{"formula": "orthorhombic SnP₄O₁₂", "sg": "Pbcn", "xc": "HSE", "theoretical Eg^dir [eV]": 5.69}
{"formula": "Bi2Ga4S9", "sg": "P21/m", "xc": "HSE06+D3", "theoretical bandgap energy [eV]": 2.18}
{"formula": "Zr2V2C3", "sg": "C2/m", "case": "interstitial Cu", "xc": "r²SCAN", "binding energy for single-Cu insertion [eV]": -2.18, "partial atomic volume of a single added Cu atom [Å^3]": 12.2, "change in total magnetization of the cell upon insertion of one Cu atom [Bohr magnetons]": 0.00}
{"formula": "orthorhombic Ag₃SbS₄", "sg": "Pmn2₁", "xc": "r²SCAN", "shear modulus μ [GPa]": 12, "Young's modulus of elasticity [GPa]": 33}
{"formula": "tetragonal Pd₉Zr₂Tm", "sg": "P4/mmm", "xc": "r²SCAN", "density [g cm⁻³]": 11.19, "E_compound − E_competing phases [meV atom⁻¹]": -2, "total DOS at the Fermi energy [per eV per atom]": 0.11}
{"formula": "Fe3Al2Ge", "sg": "P63/mmc", "case": "(0001) surface", "xc": "r2SCAN+rVV10", "surface energy σ [J m-2]": 2.06}
{"formula": "AgMg2InTe4", "sg": "I-42m", "xc": "DD-RSH-CAM with spin-orbit coupling", "theoretical bandgap energy [eV]": 2.27}
{"formula": "tetragonal TaZr₅Si₄ (310) surface", "sg": "P4/m", "xc": "r2SCAN+rVV10", "electron work function [eV]": 3.91}
{"formula": "tetragonal Al₈Cr₄Ho (100) surface", "sg": "I4/mmm", "xc": "RPBE", "H adsorption energy (RPBE) [eV]": -0.59}
{"formula": "gamma-WFe₂O₆", "case": "neutral missing tungsten atom", "xc": "r²SCAN", "change in total cell magnetization due to one vacancy [Bohr magnetons]": 4}
{"formula": "trigonal Bi₂Sr₂Se₅", "sg": "P3̄m1", "xc": "r2SCAN+rVV10", "sliding energy barrier [meV/Å^2]": 2.85, "sliding energy barrier (higher value if there are two interlayer gaps) [meV/Å^2]": 2.85}
{"formula": "tetragonal BeHgSe₂", "sg": "I4̄2d", "case": "neutral missing selenium atom, Se-rich growth conditions", "xc": "r2SCANh", "formation enthalpy [eV]": 2.18}
{"formula": "monoclinic Sn₃Ba₂S₈", "sg": "C2/m", "xc": "r²SCAN", "hydrogenic donor binding energy [meV]": 35.6, "hydrogenic donor radius [angstrom]": 16.0, "static relative permittivity εr screening a point charge": 12.7}
{"formula": "monoclinic ReGe₂ (201̄) surface", "sg": "C2/m", "xc": "r²SCAN", "surface energy σ [J m-2]": 1.29}
{"formula": "monoclinic Hf₂Lu₂O₇", "sg": "C2/m", "case": "lithium at an interstitial site", "xc": "the study of a defect (r2SCAN, against HSE06's band edges, with one trapped carrier's self-interaction removed)", "mid-gap defect formation energy in the most favourable chemical-potential limit [eV]": -1.28, "interstitial incorporation energy of lithium from its elemental phase, with the Fermi level at the centre of the band gap [eV]": -1.76}
{"formula": "orthorhombic CrY₂SbO₇", "sg": "Imma", "xc": "r²SCAN", "bulk elastic modulus [GPa]": 193}